Computed values

Formula & Symmetry & expt. & Method & Result \\
\hline
Au$_4$Ta & I4/mmm & - & DFT-r2SCAN & volume 17.4 Å³/atom \\
ordered Ba$_{0.5}$Ca$_{0.5}$O & R-3m & - & DFT-HSE06 & calculated band gap 3.88 eV \\
Ge$_3$Na$_2$O$_7$ & Cmc2$_1$ & - & r2SCAN+rVV10 & ρ 3.50 g/cm³; energy above the lowest-energy combination of other phases 80 meV/atom; cohesion energy 4.74 eV per atom \\
ZrTi3Sn2C2 & P3m1 & - & r2SCAN, from the optical spectrum & plasma frequency of the conduction electrons 4.28 eV \\
FO$_3$RbW & Cm & - & DFT-r2SCAN & ρ 5.82 g/cm³; cohesion energy 5.61 eV per atom \\
dolomite-type B$_2$BaO$_6$Sn & - & - & DFT-r2SCAN & B 108 GPa; G-modulus 43 GPa; E 114 GPa \\
cubic sodium antimonide & - & - & DFT-r2SCAN & magnetic moment 0.00 μ_B/atom \\
CaGa$_3$Mg & I-4m2 & - & DFT-r2SCAN & ρ 4.41 g/cm³; energy above the lowest-energy combination of other phases -10 meV/atom; cohesion energy 2.90 eV per atom; N(E$_F$) 0.21 per eV per atom \\
Ac$_3$Ir & P-3m1 & - & anisotropic Eliashberg theory in PBEsol & T$_c$ (aniso. Eliashberg) 1.1 K \\
H$_4$Re$_2$Zr & I4$_1$/a & - & DFT-r2SCAN & volume 8.7 Å³/atom \\
Hg$_2$KTl$_2$ & I4/mmm & - & linear response in PBEsol, with spin-orbit coupling & λ$_{ep}$ including spin-orbit effects 1.43 \\
AgGaSeTe & Cc & - & DD-RSH-CAM with spin-orbit coupling & calculated lowest direct band-to-band transition energy minus band gap in DD-RSH-CAM 0.00 eV \\
ILa$_2$Ni$_2$ & Ama2 & - & phonons alone in r2SCAN, at 300 K & electronic mean free path ℓ at T = 300 K calculated with r²SCAN 2.6 nm \\
Fe4AlB4 & Immm & - & DFT-r2SCAN & ρ 6.28 g/cm³; energy above the lowest-energy combination of other phases 5 meV/atom; cohesion energy 5.51 eV per atom; N(E$_F$) 0.38 per eV per atom \\
O$_4$S$_2$Zn$_2$ & P2$_1$ & - & r2SCAN, with polar phonons by Feynman's polaron & electron large-polaron effective mass 0.549 mₑ \\
NaPSr & P-62m & - & DFT-r2SCAN & volume 25.3 Å³/atom \\
KNaO$_6$P$_2$ & P1 & - & DFT-HSE06 & calculated band gap 7.03 eV \\
Sr4BN3F2 & R-3m & - & r2SCAN+rVV10 & volume 17.8 Å³/atom \\
AgScSe2 & R-3m & AgScSe2 (orthorhombic, AgErSe2 type, P212121): density 5.33 g/cm³ (X-ray density) & r2SCAN+rVV10 & ρ 5.95 g/cm³; energy above the lowest-energy combination of other phases 38 meV/atom; cohesion energy 4.44 eV per atom \\
NaLuO2 & R-3m & - & DFT-r2SCAN & electronic part of the relative permittivity (ε$_{el}$) 3.42; lowest zone-centre optical mode frequency 137 cm⁻¹; highest phonon frequency at Γ with the non-analytical term correction 556 cm⁻¹ \\
CuGaScZn & F-43m & - & DFT-r2SCAN & volume 15.1 Å³/atom \\
BBe$_2$F$_2$LiO$_3$ & R32 & - & r2SCAN+rVV10 & lowest zone-centre optical mode frequency -80 cm⁻¹; highest phonon frequency at Γ with the non-analytical term correction 1411 cm⁻¹ \\
Ga$_2$H$_2$Hg$_7$Te$_9$ & Amm2 & - & HSE06 with spin-orbit coupling & HSE06+SOC band gap 0.44 eV; VB-edge spin splitting Δ$_v$ from HSE06 29 meV; Rashba parameter at the valence band maximum (HSE06) 1.37 eV Å; HSE06 VB-edge uniaxial spin fraction 100 %; overall single-axis fraction of the VBM spin texture (HSE06) 99 %; CBM spin splitting (HSE06) 16 meV \\
Zr6PdBi2 & P-62m & - & DFT-r2SCAN & phonon-limited electrical resistivity at 300 K in the lowest-resistivity direction 22.64 μΩ-cm \\